Simulation summary

We ran DFT (r2SCAN) on an interstitial N2 molecule in amorphous In-Ga-Zn oxide (In:Ga:Zn = 3:1:2) (at a site beside a void where it rests at charge 0 as an N2 molecule, with N bonded to In at 2.56 Å, and N bonded to no metal, Fermi level at the conduction band minimum, against N2 gas) (remark: a learned potential made the glass; not checked against measurements; without dispersion; one site in one model) and found that its E_f (q = 0) is 1.10 eV. When gas-phase negative ion formation via e⁻ + AlO2 → AlO + O⁻ is calculated with CCSD(T)//ωB97X-D3(BJ) (remark: not checked against measurements), the thermochemical threshold E_th(0 K) is 2.41 eV. When the reaction MoO2Cl2 → MoO2Cl2* (between the inhibitors) at a full inhibitor layer of C6H6 (bound by C6H6 → C6H5* + ½ H2; 2.6 per nm²) on bare Mo(110) (1.54 nm² cell) is calculated with optB88-vdW//r²SCAN+rVV10 (remark: not checked against measurements; the inhibitors move aside, over an unknown barrier; the top may be a constrained point on the way into the layer), the transition-state level, with the zero of energy at the separated reactants is -0.93 eV and the activation barrier from the adsorbed state is 0.54 eV. We ran hybrid DFT (HSE06) on the Ca_{Ge} defect in Ge and found that its nearest-neighbour Ca–Ge distance, charge state 0 is 2.73 Å, its Ca dopant offset from the lattice site at q = 0 is 1.29 Å, its nearest-neighbour Ca–Ge distance, charge state -1 is 2.78 Å, its Ca dopant offset from the lattice site at q = -1 is 1.22 Å, its nearest-neighbour Ca–Ge distance, charge state -2 is 2.81 Å and its Ca dopant offset from the lattice site at q = -2 is 1.22 Å. When the removal of one bromine atom from an isolated GeClBr3 molecule to leave GeClBr2 is calculated with PBE0-D3(BJ)//ωB97X-D3(BJ) (remark: not checked against measurements), the bond dissociation energy (BDE) at 0 K is 3.06 eV. We ran DFT (r2SCAN) on an O atom (neighbours Zn at 1.93 Å (which has 4 O), Zn at 2.05 Å (4 O), In at 2.16 Å (6 O), In at 2.23 Å (6 O); 5.12 Å from the defect) at interstitial H (charge 0; as H on metal; nearest metals Zn at 1.7 Å, Zn at 1.7 Å, In at 2.8 Å, Zn at 3.0 Å and In at 3.0 Å) in a-In-Zn-O (cation ratio In:Zn = 1:5) (remark: a learned potential made the glass; the structure isn't a minimum in HSE06; this form is never the stable one in HSE06) and found that its ¹⁷O isotropic hyperfine coupling constant is -11.8 MHz, its principal ¹⁷O HFCC (smallest in magnitude) is 1.8 MHz, its intermediate-magnitude ¹⁷O A-tensor principal component is 2.1 MHz and its principal value of A(¹⁷O) with the largest magnitude is -39.4 MHz. We ran ωB97M-V//ωB97X-D3(BJ) on the fragmentation pathway [MoHF]⁺ → MoF + [H]⁺ (gas phase) (remark: not checked against measurements) and found that its energy of dissociation at 0 K is 7.60 eV. We ran TASK on r²SCAN+rVV10 geometries on a short-circuited Mo(110)/Hf0.5Zr0.5O2(001)/Mo(110) capacitor with a polar Pca2_1 film (sharp-interface monodomain model, 10 cation planes, ordered alloy supercell, Mo (bcc, Im-3m) strained to the film's in-plane cell, cubic fluorite reference for P) (remark: the same calculation in HSE06 missed its lab check) and found that its electron SBH at the interface on the tail side of the polarization vector is 1.95 eV, its Φ_n (P pointing toward the interface) is 1.76 eV, its hole Schottky barrier height with polarization pointing away from the interface is 3.38 eV and its E_F − E_V at the interface that the polarisation points towards is 3.58 eV. We ran binary-encounter-Bethe (BEB) theory on Hartree-Fock orbitals with an ωB97M-V threshold on gaseous GeO2 (name: germanium dioxide) (remark: not checked against measurements) and found that its total ionization cross section at an incident electron energy of 15 eV is 0.390 Å², its total ionization cross section at an incident electron energy of 20 eV is 1.58 Å², its total ionization cross section at an incident electron energy of 30 eV is 3.37 Å², its total ionization cross section at an incident electron energy of 50 eV is 4.98 Å², its total ionization cross section at an incident electron energy of 70 eV is 5.50 Å² and its total ionization cross section at an incident electron energy of 100 eV is 5.55 Å². When the reaction Si(nPr)(OMe)3 → Si(nPr)(OMe)2* + OMe* (Si(nPr)(OMe)3 = trimethoxy(propyl)silane) on amorphous TiO2 film surface with an areal OH density of 4.1/nm² (1.46 nm² periodic slab, gas held at 10 Pa) is calculated with transition-state theory on rev-vdW-DF2//r²SCAN+rVV10 (remark: this method missed its lab check on sticking probabilities; one patch of a glass that a learned potential made), the log10 of the rate constant from the adsorbed state in s⁻¹ at 250 °C is 7.5. When a Ge vacancy near the heterointerface of Si0.75Ge0.25 coherently grown on Si(001) (in the Si0.75Ge0.25, 7.6 Å away from interface 1, site bonded to 2 germanium and 2 silicon atoms) is calculated with hybrid DFT (HSE06) (remark: one site in one model; this method missed its lab check), the effective Hubbard correlation energy U of the defect at charge +1 is 0.08 eV and the effective Hubbard correlation energy U of the defect at charge 0 is 0.58 eV. When the reaction Hf* + 4 F* + 4 CH4(g) → Hf vacancy + Hf(CH3)4(g) + 4 HF(g) at a top Hf atom (originally bonded to 6 F) on amorphous HfF4 (1.39 nm² cell) is calculated with HSE06-D3(BJ)//r²SCAN+rVV10 (remark: r2SCAN+rVV10 missed its lab check on which materials etch; one site of one small amorphous model), the overall energy of reaction per atom etched is 12.07 eV. When the Pb_{Si} defect in quartz (SiO2) in P3221 (charge +1, spin 1/2, about C1 symmetry, nucleus: Si with 4 O at 1.58 to 1.70 Å, 1.7 Å from the atom with the most spin) is calculated with hybrid DFT (HSE06) (remark: HSE06, which gave the structure, may spread the hole too far; the isotropic part lacks core polarization), the ²⁹Si isotropic hyperfine coupling constant is 31.4 MHz and the anisotropic part b of the silicon-29 hyperfine interaction (where A∥ = a + 2b) is 0.71 MHz. We ran DFT (PBEsol) on As substituting for Si at the Σ5 (001) twist grain boundary in diamond-cubic Si (charge 0, one solute atom per 1.48 nm²) (remark: not checked against measurements; a carrier is delocalized, so it depends on the cell's size) and found that its E_seg,min (from a bulk Si substitutional site, negative if bound) is -0.17 eV. When a surface Al atom (bonded to 3 O, and to N of the adsorbate; 0.4 Å above the adsorbate-free surface's top heavy atom) beside intact adsorbed trisilylamine on clean α-Al2O3(0001) (surface coverage 0.73 nm⁻²) is calculated with r²SCAN ΔSCF on r²SCAN+rVV10 geometries (remark: its lab check passed, but had no case like this; its calibration, in a metal, may not carry over; at best metastable, as a reacted form is lower), the Al 2p3/2 XPS binding energy referred to the vacuum level of the surface before adsorption and calibrated to a single measured peak is 78.68 eV. We ran ωB97X-D3(BJ) on gaseous LaH2(NH2)⁻ (doublet, anion of: amidodihydridolanthanum) and found that its zero-point energy correction is 0.824 eV, its ω_min (harmonic) is 124 1/cm and its maximum harmonic vibrational wavenumber is 3610 1/cm. We ran rev-vdW-DF2 on H/RuAl(100) (adatom, Al-terminated surface, preadsorbed CH3 at 7.4 nm⁻²) (A = 1.07 nm²) and found that its shortest interfacial H–Ru bond, adsorbate H to surface Ru is 1.65 Å. We ran PBE0-D3(BJ)//ωB97X-D3(BJ) on gas-phase negative ion formation via e⁻ + RhH2Cl → RhHCl⁻ + H (remark: not checked against measurements; a species has a lower, rearranged form) and found that its thermochemical threshold E_th(0 K) is 0.43 eV. We ran rev-vdW-DF2 on Mo(NH)F4 adsorbed on Mo/N-terminated β-Mo2N(001) and found that its sum of net atomic Bader charges over the adsorbate is -1.46 e, its ΔΦ_ads at an area of 1.08 nm² per adsorbate is 1.04 eV and its highest harmonic vibrational frequency of the adsorbate is 3385 1/cm. We ran LAK ΔSCF on r²SCAN geometries on an In atom (neighbours O at 2.06, 2.09, 2.15, 2.18 and 2.34 Å; nearest metal Zn at 3.01 Å) in a-InGaZnO (In:Ga:Zn = 3:2:1) (quenched structure 2, no defects) (remark: not checked against measurements; a learned potential made the glass) and found that its In 3d core-level shift (CLS) from the mean In binding energy in the pristine film is 0.27 eV. We ran ωB97X-D3(BJ) on the complexed product pair [Al(CH3O)(CH3)2···Si(CH3)(OSiH3)3] from the reaction of Al(CH3)3 with Si(OCH3)(OSiH3)3 in the gas phase (singlet; second reactant: a molecular model of a methoxy group; surface modeled: silica) and found that its separation of the silicon and carbon atoms between which the reaction forms a bond is 1.84 Å and its MBO(Si–C) for the bond formed during the reaction is 1.22. We ran ωB97M-V/SMD//B3LYP-D4 on the second transition state for cleavage of the Si–O bond in the SiO2 cluster model Si(OH)F2-OSiH3 by HF2⁻ in water (2 further explicit waters, etchant at 1 mol/L, associative path; at this point: Si-F forms and 3 H transfers) and found that its Si–O(leaving group) Wiberg bond index is 0.60, its partial charge on the central Si from IAO population analysis is 1.96 e, its IAO charge q(O) of the leaving atom is -1.04 e and its Wiberg bond index of the forming Si–F bond is 0.23. We ran DFT (r2SCAN) on Cu on Ni's site in B2 NiAl in Pm-3m (remark: not checked against measurements) and found that its one third of the trace of the isotropic elastic dipole tensor, Tr(P)/3 (positive if the defect expands the lattice) is 2.2 eV. We ran LAK on r²SCAN geometries on an O atom (bonded to 3 In and 1 Zn; 3.14 Å from the defect) at an O vacancy holding two H (charge +2; as one H on metal and a hydroxyl; the missing O was bonded to 2 In and 2 Zn; nearest metals Zn at 1.9 Å, In at 2.0 Å, In at 2.3 Å, Zn at 3.0 Å and Zn at 3.5 Å) in a-In-Zn-O (cation ratio In:Zn = 1:2) (remark: such values missed their lab check; a learned potential made the glass) and found that its oxygen-17 quadrupolar coupling C_Q is 1.74 MHz. We ran DFT (r2SCAN) on Au interstitial migration in zinc-blende SiGe (an ordered alloy, path: the lowest for long-range travel, charge +1) (remark: a rival form or path lies close; not checked against measurements) and found that its lowest principal value of the migration dipole tensor, P_saddle − ⟨P_ground⟩ with the ground state averaged over its orientations (positive when it dilates the lattice) is -3.5 eV, its middle principal value of the elastic dipole difference between the transition state and the orientational average of the ground state, positive for expansion is -1.6 eV and its largest principal value of the saddle-point elastic dipole tensor relative to the orientationally averaged ground-state dipole tensor (positive for lattice expansion) is 0.1 eV. When Si-O cleavage by aqueous acetic acid in a Si(OSiH3)(OH)2-OSiH3 cluster representing SiO2 (explicit solvation by 3 further H2O, 1 mol dm⁻³ etchant, by an associative mechanism) is calculated with B3LYP-D4/C-PCM (remark: this method missed its lab check), the free energy difference at 25 °C between the two points that fix the ωB97M-V barrier (upper minus lower) is 79.2 kJ mol⁻¹. When an O atom (bonded to 2 Ga and 1 Zn; 3.90 Å from the defect) at an O vacancy holding one H (charge +1; as H on metal; the missing O was bonded to 3 Ga; nearest metals Ga at 1.8 Å, Ga at 2.0 Å, Ga at 2.3 Å, Ga at 3.3 Å and Zn at 3.4 Å) in a-Ga-Zn-O (cation ratio Ga:Zn = 2:1) is calculated with DFT (r2SCAN) (remark: not checked against measurements; a learned potential made the glass; without the cell's charged background, about 0.2 eV higher per unit of positive charge; with the core hole its sign may differ), the initial-state oxygen 1s core-electron binding energy minus its mean value in the film without defects is 0.18 eV and the ΔE_B(O 1s, initial state) with respect to the same site in the defect-free cell is 0.06 eV. When orthorhombic vanadium iridium boride V2IrB2 in Pnnm (at the r2SCAN equilibrium geometry, lattice constants ordered c < a < b) is calculated with r²SCAN with spin–orbit coupling + Boltzmann transport with a constant mean free path (remark: the same calculation in r2SCAN missed its lab check; so anisotropic that a polycrystal's value can lie far from the mean), the Hall carrier density at 295 K from the absolute value of the average Hall coefficient is 24.5 ×10²² cm⁻³ and the Hall mobility at 295 K normalized to a 1 nm mean free path is 0.169 cm2/V·s. When the C_{N} defect in hexagonal BN (at the measured lattice, charge 0, spin 1/2, about D3h symmetry, nucleus: B with 3 N at 1.45 Å, 3.32 Å from the atom with the most spin, mean of 2 alike) is calculated with DD-PBE0 on HSE06 geometries, the ¹¹B Fermi contact term A_iso is 0.30 MHz, the A_dip(¹¹B) (A∥ = A_iso + 2A_dip) is 0.58 MHz, the ¹¹B quadrupolar coupling constant C_Q is 3.74 MHz and the integrated spin magnetization in the atom's Voronoi volume is 0.004 electrons. We ran DFT (r2SCAN) on a-In-Zn-O (In:Zn = 1:1) containing an Cl_i defect (at a site where it relaxes in charge state -1 to a chloride ion with Cl–Zn bond lengths of 2.33, 2.61 and 2.72 Å, Fermi level at the CBM, relative to ½Cl2) (remark: a learned potential made the glass; not checked against measurements; one site in one model) and found that its E_f (q = -1) is -0.53 eV. We ran r²SCAN-D4//ωB97X-D3(BJ) on the gas-phase dissociative ionization e⁻ + GeMe2(NMe2) → GeMe2⁺ + NMe2 + 2 e⁻ (remark: not checked against measurements) and found that its thermochemical threshold E_th(0 K) is 9.76 eV. When the gas-phase reaction NiI → Ni + I is calculated with a collision-limit estimate on ωB97M(2)//PBE0-D3(BJ) (remark: not checked against measurements; spin-orbit coupling is treated only roughly; a ground state's spin is unsure), the upper-bound log10 k(p→∞) at 200 °C, with k in s⁻¹ is -18.9, the upper-bound log10 k(p→∞) at 300 °C, with k in s⁻¹ is -13.1 and the upper-bound log10 k(p→∞) at 400 °C, with k in s⁻¹ is -8.9.